Within r²SCAN, Zr5ZnSb2 [I4/mcm] is found to have a mean Bader basin volume (Zr) of 17.9 Å³, a mean Bader basin volume (Zn) of 21.0 Å³ and a mean Bader basin volume (Sb) of 30.3 Å³.
Within r²SCAN, ScHf4Rh5 [#123] is found to have a mean Bader basin volume (Sc) of 10.4 Å³, a mean Bader basin volume (Hf) of 13.2 Å³ and a mean Bader basin volume (Rh) of 21.6 Å³.
YCo2RuC [#123] was studied in r²SCAN, where its mean Bader basin volume (Y) equals 13.0 Å³, its mean Bader basin volume (Co) equals 12.7 Å³, its mean Bader basin volume (Ru) equals 16.9 Å³ and its mean Bader basin volume (C) equals 8.9 Å³.
Within r2SCAN+rVV10, K2NbBr2Cl4 [C2/m] is found to have a mean Bader basin volume (K) of 21.9 Å³, a mean Bader basin volume (Nb) of 12.3 Å³, a mean Bader basin volume (Br) of 36.1 Å³ and a mean Bader basin volume (Cl) of 31.0 Å³.
Within r²SCAN, Y3CrAl3Ge2 [#189] is found to have a mean Bader basin volume (Y) of 16.1 Å³, a mean Bader basin volume (Cr) of 20.6 Å³, a mean Bader basin volume (Al) of 16.9 Å³ and a mean Bader basin volume (Ge) of 30.3 Å³.
Within r²SCAN, BaTa(BF4)F6 [#13] is found to have a mean Bader basin volume (Ba) of 24.0 Å³, a mean Bader basin volume (Ta) of 8.7 Å³, a mean Bader basin volume (B) of 1.0 Å³ and a mean Bader basin volume (F) of 16.0 Å³.
Within r2SCAN+rVV10, RhSeCl [#156] is found to have a mean Bader basin volume (Rh) of 14.8 Å³, a mean Bader basin volume (Se) of 23.6 Å³ and a mean Bader basin volume (Cl) of 23.5 Å³.
Within r²SCAN, Zr3MoRh2 [#164] is found to have a mean Bader basin volume (Zr) of 13.8 Å³, a mean Bader basin volume (Mo) of 21.3 Å³ and a mean Bader basin volume (Rh) of 22.1 Å³.
Within r2SCAN+U, K2AgCoF6 [P-1] is found to have a mean Bader basin volume (K) of 19.1 Å³, a mean Bader basin volume (Ag) of 17.9 Å³, a mean Bader basin volume (Co) of 7.3 Å³ and a mean Bader basin volume (F) of 14.5 Å³.
Within r²SCAN, Zr2TiAl [#225] is found to have a mean Bader basin volume (Zr) of 19.5 Å³, a mean Bader basin volume (Ti) of 17.2 Å³ and a mean Bader basin volume (Al) of 24.3 Å³.
Within r2SCAN+rVV10, TlCu2ICl2 [P21/m] is found to have a mean Bader basin volume (Tl) of 29.7 Å³, a mean Bader basin volume (Cu) of 13.0 Å³, a mean Bader basin volume (I) of 38.1 Å³ and a mean Bader basin volume (Cl) of 26.5 Å³.
Within r²SCAN, Sr2Pd3In6 [#189] is found to have a mean Bader basin volume (Sr) of 20.4 Å³, a mean Bader basin volume (Pd) of 26.9 Å³ and a mean Bader basin volume (In) of 25.4 Å³.
LiAg2AsO4 [#82] was studied in r²SCAN, where its mean Bader basin volume (Li) equals 3.0 Å³, its mean Bader basin volume (Ag) equals 19.3 Å³, its mean Bader basin volume (As) equals 7.5 Å³ and its mean Bader basin volume (O) equals 14.1 Å³.
Hf4Zr2In3N3 [#15] was studied in r²SCAN, where its mean Bader basin volume (Hf) equals 14.8 Å³, its mean Bader basin volume (Zr) equals 14.8 Å³, its mean Bader basin volume (In) equals 26.2 Å³ and its mean Bader basin volume (N) equals 12.2 Å³.
Within r²SCAN, Ni2Ga [#12] is found to have a mean Bader basin volume (Ni) of 11.3 Å³ and a mean Bader basin volume (Ga) of 11.4 Å³.
LiPbYCl6 [#163] was studied in r2SCAN+rVV10, where its mean Bader basin volume (Li) equals 3.6 Å³, its mean Bader basin volume (Pb) equals 24.2 Å³, its mean Bader basin volume (Y) equals 13.9 Å³ and its mean Bader basin volume (Cl) equals 32.5 Å³.
Within r²SCAN, Rh2ZnGa2 [P4/mbm] is found to have a mean Bader basin volume (Rh) of 17.5 Å³, a mean Bader basin volume (Zn) of 13.7 Å³ and a mean Bader basin volume (Ga) of 12.1 Å³.
Within r²SCAN, Y2PdPt [#11] is found to have a mean Bader basin volume (Y) of 15.6 Å³, a mean Bader basin volume (Pd) of 27.1 Å³ and a mean Bader basin volume (Pt) of 30.4 Å³.
Ca8Bi5S [I-4] was studied in r2SCAN+rVV10, where its mean Bader basin volume (Ca) equals 15.6 Å³, its mean Bader basin volume (Bi) equals 52.1 Å³ and its mean Bader basin volume (S) equals 38.3 Å³.
Within r²SCAN, Cu6TeSe2 [#15] is found to have a mean Bader basin volume (Cu) of 13.4 Å³, a mean Bader basin volume (Te) of 29.4 Å³ and a mean Bader basin volume (Se) of 23.8 Å³.
Pt2Cu3Au2 [#12] was studied in r²SCAN, where its mean Bader basin volume (Pt) equals 17.1 Å³, its mean Bader basin volume (Cu) equals 11.1 Å³ and its mean Bader basin volume (Au) equals 16.8 Å³.
ScMg3Pd2 [#227] was studied in r²SCAN, where its mean Bader basin volume (Sc) equals 11.0 Å³, its mean Bader basin volume (Mg) equals 8.5 Å³ and its mean Bader basin volume (Pd) equals 38.8 Å³.
Within r²SCAN, Ca2Pd3PtGe4 [#115] is found to have a mean Bader basin volume (Ca) of 13.8 Å³, a mean Bader basin volume (Pd) of 21.3 Å³, a mean Bader basin volume (Pt) of 23.5 Å³ and a mean Bader basin volume (Ge) of 18.1 Å³.
YPSe [Pnma] was studied in r²SCAN, where its mean Bader basin volume (Y) equals 14.4 Å³, its mean Bader basin volume (P) equals 21.7 Å³ and its mean Bader basin volume (Se) equals 27.9 Å³.